At the r²SCAN+rVV10//rev-vdW-DF2 level, AlH2(Me-amd) adsorbed on the Ni(111) surface (Me-amd: N,N'-dimethylacetamidinate) (remark: the same calculation in rev-vdW-DF2 missed its lab check on binding energies; some starts fell apart, so it may be short-lived) shows a harmonic free energy of adsorption at 10 Pa (400 °C) of -0.28 eV.
At the rev-vdW-DF2 level, Al(EtCp)I2 adsorbed on Al-terminated Ni2Al3(10-11) (remark: this method missed its lab check on binding energies; an adsorbate's ring lies on the surface, and has nearly left its metal; some starts fell apart, so it may be short-lived) shows a harmonic free energy of adsorption at 10 Pa (200 °C) of -1.54 eV, a harmonic free energy of adsorption at 10 Pa (300 °C) of -1.24 eV and a harmonic free energy of adsorption at 10 Pa (400 °C) of -0.95 eV.
At the r²SCAN+rVV10//rev-vdW-DF2 level, SiBr3Cl adsorbed on the ScSi (010) face terminated by scandium and silicon (c axis shortest, b axis longest) (remark: the same calculation in rev-vdW-DF2 missed its lab check on binding energies) shows a harmonic free energy of adsorption at 10 Pa (200 °C) of -1.90 eV, a harmonic free energy of adsorption at 10 Pa (300 °C) of -1.65 eV and a harmonic free energy of adsorption at 10 Pa (400 °C) of -1.41 eV.
According to r²SCAN+rVV10//rev-vdW-DF2, Hacac/Rh(100) (Hacac: acetylacetone (enol)) (remark: the same calculation in rev-vdW-DF2 missed its lab check on binding energies) has a harmonic free energy of adsorption at 10 Pa (200 °C) of -1.14 eV, a harmonic free energy of adsorption at 10 Pa (300 °C) of -0.83 eV and a harmonic free energy of adsorption at 10 Pa (400 °C) of -0.52 eV.
According to rev-vdW-DF2, CH3I on Al/Cu-terminated θ-CuAl2(101) (remark: this method missed its lab check on binding energies) has a harmonic free energy of adsorption at 10 Pa (200 °C) of 0.64 eV, a harmonic free energy of adsorption at 10 Pa (300 °C) of 0.85 eV and a harmonic free energy of adsorption at 10 Pa (400 °C) of 1.05 eV.
According to optB88-vdW//rev-vdW-DF2, Al(CH3)I2 on the Al-terminated (110) surface of D0₂₃ ZrAl3 (remark: the same calculation in rev-vdW-DF2 missed its lab check on binding energies; some starts fell apart, so it may be short-lived) has a harmonic free energy of adsorption at 10 Pa (200 °C) of -0.57 eV, a harmonic free energy of adsorption at 10 Pa (300 °C) of -0.28 eV and a harmonic free energy of adsorption at 10 Pa (400 °C) of -0.01 eV.
At the rev-vdW-DF2 level, C2H4 on the Al/Cu-terminated η2-CuAl(001) surface, with a the longest and b the shortest cell axis (remark: this method missed its lab check on binding energies) shows a harmonic free energy of adsorption at 10 Pa (200 °C) of -0.15 eV, a harmonic free energy of adsorption at 10 Pa (300 °C) of 0.10 eV and a harmonic free energy of adsorption at 10 Pa (400 °C) of 0.35 eV.
At the optB88-vdW//rev-vdW-DF2 level, cyclic CH2CH2CH2CH2CH2CH2CHCH adsorbed on the Ir(100) surface (remark: the same calculation in rev-vdW-DF2 missed its lab check on binding energies) shows a harmonic free energy of adsorption at 10 Pa (200 °C) of -0.67 eV, a harmonic free energy of adsorption at 10 Pa (300 °C) of -0.38 eV and a harmonic free energy of adsorption at 10 Pa (400 °C) of -0.10 eV.
According to rev-vdW-DF2, CH3CH2OH adsorbed on Pt(111) (remark: this method missed its lab check on binding energies) has a harmonic free energy of adsorption at 10 Pa (200 °C) of 0.52 eV, a harmonic free energy of adsorption at 10 Pa (300 °C) of 0.76 eV and a harmonic free energy of adsorption at 10 Pa (400 °C) of 1.00 eV.
At the r²SCAN+rVV10//rev-vdW-DF2 level, cyclic surface species [CH(SiI3)CHCHCHCH] on the Si termination of Mo5Si3(110) (remark: the same calculation in rev-vdW-DF2 missed its lab check on binding energies; some starts fell apart, so it may be short-lived) shows a harmonic free energy of adsorption at 10 Pa (200 °C) of -0.40 eV, a harmonic free energy of adsorption at 10 Pa (300 °C) of -0.07 eV and a harmonic free energy of adsorption at 10 Pa (400 °C) of 0.26 eV.
At the RPBE//rev-vdW-DF2 level, TiCl4 adsorbed on Ti5Si3(0001) exposing both Si and Ti atoms (remark: the same calculation in rev-vdW-DF2 missed its lab check on binding energies; the program warned about an electronic state) shows a harmonic free energy of adsorption at 10 Pa (200 °C) of -0.06 eV, a harmonic free energy of adsorption at 10 Pa (300 °C) of 0.20 eV and a harmonic free energy of adsorption at 10 Pa (400 °C) of 0.46 eV.
At the rev-vdW-DF2 level, Si(CH3)3(OCH(CH2N(CH3)2)(CH3)) adsorbed on Cu(111) (remark: this method missed its lab check on binding energies) shows a harmonic free energy of adsorption at 10 Pa (200 °C) of 0.52 eV, a harmonic free energy of adsorption at 10 Pa (300 °C) of 0.81 eV and a harmonic free energy of adsorption at 10 Pa (400 °C) of 1.10 eV.
According to r²SCAN+rVV10//rev-vdW-DF2, surface-bound Al(C2H5)2Cl on aluminum-terminated NiAl(100) (remark: the same calculation in rev-vdW-DF2 missed its lab check on binding energies; some starts fell apart, so it may be short-lived) has a harmonic free energy of adsorption at 10 Pa (200 °C) of -0.92 eV, a harmonic free energy of adsorption at 10 Pa (300 °C) of -0.64 eV and a harmonic free energy of adsorption at 10 Pa (400 °C) of -0.37 eV.
At the r²SCAN+rVV10//rev-vdW-DF2 level, H2O adsorbed on HfN(100) exposing both Hf and N atoms (remark: the same calculation in rev-vdW-DF2 missed its lab check on binding energies) shows a harmonic free energy of adsorption at 10 Pa (200 °C) of 0.16 eV, a harmonic free energy of adsorption at 10 Pa (300 °C) of 0.37 eV and a harmonic free energy of adsorption at 10 Pa (400 °C) of 0.58 eV.
According to optB88-vdW//rev-vdW-DF2, Ru(Me-amd)2(CO)2 adsorbed on Al-terminated RuAl(100) (Me-amd: N,N'-dimethylacetamidinate) (remark: the same calculation in rev-vdW-DF2 missed its lab check on binding energies) has a harmonic free energy of adsorption at 10 Pa (400 °C) of 0.04 eV.
According to RPBE//rev-vdW-DF2, C2H2 adsorbed on Si-terminated ZrSi2(021) (axes c < a < b) (remark: the same calculation in rev-vdW-DF2 missed its lab check on binding energies) has a harmonic free energy of adsorption at 10 Pa (200 °C) of -0.61 eV, a harmonic free energy of adsorption at 10 Pa (300 °C) of -0.35 eV and a harmonic free energy of adsorption at 10 Pa (400 °C) of -0.09 eV.
According to r²SCAN+rVV10//rev-vdW-DF2, SiH3F adsorbed on Si-terminated HfSi(210) (axes b < c < a) (remark: the same calculation in rev-vdW-DF2 missed its lab check on binding energies) has a harmonic free energy of adsorption at 10 Pa (200 °C) of -0.30 eV, a harmonic free energy of adsorption at 10 Pa (300 °C) of -0.04 eV and a harmonic free energy of adsorption at 10 Pa (400 °C) of 0.21 eV.
According to optB88-vdW//rev-vdW-DF2, Co(EtCp)2 adsorbed on Co/Si-terminated CoSi2(110) (remark: the same calculation in rev-vdW-DF2 missed its lab check on binding energies) has a harmonic free energy of adsorption at 10 Pa (200 °C) of -0.33 eV, a harmonic free energy of adsorption at 10 Pa (300 °C) of -0.03 eV and a harmonic free energy of adsorption at 10 Pa (400 °C) of 0.28 eV.
At the rev-vdW-DF2 level, Al(N(CH3)2)2(CH3) adsorbed on Al-terminated γ-TiAl(110) (remark: this method missed its lab check on binding energies) shows a harmonic free energy of adsorption at 10 Pa (400 °C) of -0.36 eV.
According to r²SCAN+rVV10//rev-vdW-DF2, SiCl2F2 adsorbed on Ni/Si-terminated NiSi(010) (axes b < a < c) (remark: the same calculation in rev-vdW-DF2 missed its lab check on binding energies) has a harmonic free energy of adsorption at 10 Pa (200 °C) of 0.82 eV, a harmonic free energy of adsorption at 10 Pa (300 °C) of 1.05 eV and a harmonic free energy of adsorption at 10 Pa (400 °C) of 1.29 eV.